Calculated properties

the gas-phase protolysis Rh(acac)(cod) + N2H4 → Rh(NH2NH)(cod) + Hacac, Hacac: acetylacetone (enol), acac: acetylacetonate, cod: 1,5-cyclooctadiene
functional: transition-state theory with Eckart tunneling on PW6B95-D3(BJ)//ωB97X-D3(BJ)
remark: the same calculation in ωB97M-V missed its lab check on rates
common logarithm of the high-pressure limiting rate coefficient in cm³ molecule⁻¹ s⁻¹ at 100 °C: -24.6
common logarithm of the high-pressure limiting rate coefficient in cm³ molecule⁻¹ s⁻¹ at 200 °C: -22.6
common logarithm of the high-pressure limiting rate coefficient in cm³ molecule⁻¹ s⁻¹ at 300 °C: -21.2
common logarithm of the high-pressure limiting rate coefficient in cm³ molecule⁻¹ s⁻¹ at 400 °C: -20.2

zinc-blende aluminium antimonide, O_i, -2 charge state, 1 × 10²⁰ defects per cm³, at 300 K within the relaxation time approximation, excluding scattering by free carriers
functional: HSE06 (partly with r2SCAN force constants) + T-matrix and Boltzmann transport
remark: the same calculation in r2SCAN missed its lab check on dopants that give free carriers; the defect's scattering is probably a little low
vibrational frequency below which modes carry 50% of the phonon heat flux: 0.93 THz
MFP at the 50% point of the phonon thermal conductivity accumulation function: 580 nm

surface dissociation step Al(C2H5)2I* + * → Al(C2H5)2* + I* on Al/Sc-terminated Al3Sc(111)
functional: rev-vdW-DF2
remark: this method puts whole depositions too far uphill; an adsorbate has partly split
ΔE_rxn (species adsorbed separately): -0.05 eV

R3m-phase InGaZnO4 doped on the In site at Zr/(Zr + In) = 11.1 at.% (1.4×10²¹ Zr atoms/cm³), crystalline, separate Ga and Zn layers, periodic dopants (q = 0), undoped r2SCAN cell, w/o SOC
functional: r2SCAN meta-GGA
remark: the same calculation in HSE06 missed its lab check
calculated band gap change of the undoped host at the same electron concentration in a jellium background: -0.002 eV
shift of the absorption edge to higher energy in the dopant-free host with the same number of extra electrons in jellium: 1.355 eV
optical effective mass m*_opt of the dopant-free host with as many extra electrons and a uniform neutralizing background: 0.465 m₀
unscreened plasma frequency of the undoped host with the same number of electrons in a jellium background: 2.01 eV

a-InGaZnO4 obtained at a quenching rate of 3 K ps⁻¹, O atom (bonded to 2 Ga and 1 Zn; 3.02 Å from the defect) at an O vacancy holding one H (charge -1; as H on metal; the missing O was bonded to 1 Ga and 3 Zn; nearest metals Zn at 2.0 Å, Ga at 2.0 Å, In at 2.1 Å, Zn at 2.8 Å and Ga at 2.9 Å)
functional: LAK on r2SCAN geometries
remark: such values missed their lab check; a learned potential made the glass; metals trap two of the electrons, and in HSE06 such forms are almost never as stable as charge +1
¹⁷O quadrupole coupling constant (C_Q): 4.54 MHz

gas-phase dissociation Ni(CO)(PMe3) → Ni(PMe3) + CO
functional: PBE0-D3(BJ)//ωB97X-D3(BJ)
remark: not checked against measurements; a ground state's spin is unsure
BDE at 0 K: 2.31 eV

conversion of surface-bound RuCl2(CO)3 and SiH3 into surface-bound RuCl(CO)3 and SiH3Cl on Ru(0001)
functional: optB88-vdW//rev-vdW-DF2
remark: the same calculation in rev-vdW-DF2 missed its lab check; only an estimate, as no saddle converged; a reactant or product has no intact minimum
barrier height from the separately adsorbed reactants: 0.93 eV

bare (110)-oriented molybdenum surface, adsorbed product of the step N2H4 → NHNH2* + H* (N2H4 dissociates at a bond to H), θ = 0.89 nm⁻²
functional: r2SCAN on r2SCAN+rVV10 geometries
remark: the product may have lower forms
adsorbate-modified work function: 3.84 eV

4H-carborundum, F_i-O_i pair, 4H polytype, charge 0, spin 1/2, about Cs symmetry, nucleus: F with 2 Si at 1.80 to 2.06 Å, part of the defect, 2.09 Å from the atom with the most spin
functional: r2SCAN on HSE06 geometries
remark: this charge is never the stable one; in a test radical the isotropic part was over 25% off the all-electron value
a_iso(¹⁹F): 194 MHz
anisotropic ¹⁹F hyperfine constant b (A∥ = a + 2b): 67.1 MHz

gaseous TaOI2, name: diiodooxotantalum
functional: ωB97M-V//ωB97X-D3(BJ)
remark: a ground state's spin is unsure; spin-contaminated
E(anion//anion) − E(anion//neutral): -0.14 eV

ZnEt2 adsorbed on bare β-Si3N4(0001), coverage 0.67 per nm², reacted: split into ZnC2H5 (on N and Si) and C2H5 (on Si), 1 Zn-C bond opened
functional: rev-vdW-DF2//r2SCAN+rVV10
remark: not checked against measurements; the surface is metastable, as it has a lower form; other products may be lower
reactive chemisorption energy, gas-phase reference (negative = exothermic): -3.92 eV

C15 Al2Ca, r2SCAN-relaxed structure
functional: HSE06 hybrid DFT
ρ₀ × λ, isotropic constant electron mean free path: 11.5 ×10⁻¹⁶ Ω m²

a-SiO2 slab with 4.1 surface OH per nm², reaction O-H* + Ru(EtCp)(dmpd) → O-Ru(EtCp)* + Hdmpd (Ru(EtCp)(dmpd) = (2,4-dimethylpentadienyl)(ethylcyclopentadienyl)ruthenium) at a full inhibitor layer of trimethoxy(propyl)silane (bound by Si(nPr)(OMe)3 + H* → SiC5H13O2* + CH4O; 2.8 per nm²), less one molecule per cell,, 1.45 nm² surface unit cell, gas-phase pressure of 10 Pa
functional: transition-state theory on r2SCAN+rVV10
remark: not checked against measurements; one patch of a glass that a learned potential made; the slab has a lower form; with estimated vibrations
log10 of the first-order rate constant for desorption of the gaseous product in s⁻¹ at 250 °C: 7.1
log10 of the reactive sticking probability at 250 °C: -12.7

the reaction SiCH3* + H* → CH4* + Si* on Si-terminated NiSi2(111)
functional: harmonic transition-state theory on optB88-vdW//rev-vdW-DF2
remark: the same calculation in rev-vdW-DF2 missed its lab check on barriers
log10 of the forward rate constant in s⁻¹ at 200 °C, per site at unit coverages: -6.2
log10 of the forward rate constant in s⁻¹ at 300 °C, per site at unit coverages: -2.7
log10 of the forward rate constant in s⁻¹ at 400 °C, per site at unit coverages: -0.3
common logarithm of the rate constant of the back reaction in s⁻¹ per site, at 300 °C and unit coverages: -5.8

O at an interstitial site in amorphous In-Zn oxide (In:Zn = 5:1 at. ratio), at a site where it rests at charge 0 as a peroxide ion, with O bonded to In at 2.13 Å, In at 2.21 Å, and O bonded to In at 2.14 Å, In at 2.33 Å, In at 2.63 Å, Fermi level at the conduction band minimum, against ½O2
functional: HISS
remark: a learned potential made the glass; not checked against measurements, and a related check on crystals missed; one site in one model
formation energy in charge state 0: 1.02 eV
formation energy in charge state -2: -0.80 eV

InMe3 adsorbed on fluorinated anatase TiO2(101), with 5.2 terminal F and 5.2 bridging F per nm², molecular adsorption, coverage 0.86 nm⁻²
functional: rev-vdW-DF2//r2SCAN+rVV10
remark: not checked against measurements; its spin isn't that in which it was relaxed; the gap nearly closes, so it's sensitive to the cell and method; at best metastable, as a reacted form is lower in r2SCAN+rVV10
E_ads (negative for stable adsorption): -0.60 eV

GaN(10-10) clean surface, reaction N2H4(g) → NH2* + NH2* (dissociative adsorption; NH2 goes to the Ga atom and NH2 to the N atom) at two top atoms that surface each other across a trough (bare Ga and bare N), lateral cell area of 1.32 nm²
functional: r2SCAN+rVV10
remark: this method missed its lab check on barriers
activation energy with respect to the adsorbed reactant: 2.47 eV
ΔE_TS with reactants at infinite separation as reference: 0.29 eV
activation energy of the reverse reaction: 1.99 eV

CH3C(CH)O(a) → CH3CO(a) + CH(a) on the iridium (211) surface
functional: rev-vdW-DF2
remark: this method missed its lab check
transition-state energy relative to the adsorbed reactant: 1.00 eV

amorphous multicomponent oxide with In, Ga and Zn cations in a mole ratio of 2:3:1, O atom (bonded to 2 In and 1 Ga; 2.12 Å from the defect) at an O vacancy (charge +2; the missing O was bonded to 1 In and 2 Ga; nearest metals In at 2.2 Å, Ga at 2.2 Å, Ga at 2.3 Å, In at 3.4 Å and Zn at 3.4 Å)
functional: r2SCAN meta-GGA
remark: not checked against measurements; a learned potential made the glass; without the cell's charged background, about 0.2 eV higher per unit of positive charge; with the core hole its sign may differ
initial-state O 1s core-level binding energy shift relative to the O average in the defect-free film: 0.31 eV
change in the atom's initial-state O 1s binding energy on introducing the defect: 0.48 eV

the gas-phase dissociative electron attachment e⁻ + TeH(NEtMe) → TeH + NEtMe⁻
functional: B2GP-PLYP-D3(BJ)//ωB97X-D3(BJ)
remark: not checked against measurements
reaction threshold energy from thermochemistry at 0 K: 1.08 eV

bixbyite In2O3 [Ia-3], interstitial S, in the lowest form on its migration path
functional: r2SCAN meta-GGA
remark: a rival form or path lies close; not checked against measurements
relaxation volume in charge state +2 with the Fermi level at the valence band maximum: 20.4 Å^3
ΔV_rel (q = +2, E_F = E_C): 31.2 Å^3

a Si vacancy with added 3 H near the interface of HfO2/SiO2 on Si0.75Ge0.25(001) strained to Si, 3.1 Å into the Si0.75Ge0.25 from interface 1, the upper (001) face of Si0.75Ge0.25 against SiO2
functional: HSE06 hybrid DFT
remark: one site in one model
total spin magnetic moment (q = -1): 0.00 μ_B

hydroxylated monoclinic HfO2(-111), with 2.3 terminal OH and 2.3 bridging OH per nm², C atom (bonded to O and 2 C, and to O of the surface) of intact adsorbed acetone, coverage 0.76 per nm²
functional: r2SCAN+rVV10
remark: a bond of the surface opens
d_C-O: 1.36 Å
d_C-C: 1.52 Å
adsorbate–substrate bond distance d(C–O): 1.53 Å
vertical distance above the highest heavy atom of the adsorbate-free surface: 1.0 Å

one added water molecule (whole or as two hydroxyls) in amorphous In-Ga oxide (In:Ga = 1:5), at a site beside a void where it rests at charge 0 as two hydroxyls, with O bonded to Ga at 1.85 Å, Ga at 2.17 Å, and O bonded to Ga at 1.87 Å, Ga at 1.94 Å
functional: DD-PBE0
remark: a learned potential made the glass; not checked against measurements, and a related check on crystals missed; one site in one model
ΔE(molecule → 2 OH): -0.10 eV